formula & functional & most stable charge state for E_F at midgap [e] & upper end of the range of stable charges [e] & q_min (stable charge states) [e] \\
\hline
free-standing 2H-phase MoTe2 monolayer with one Te atom replaced by OH & dielectric-dependent range-separated hybrid r²SCAN & 1 & 1 & -1 \\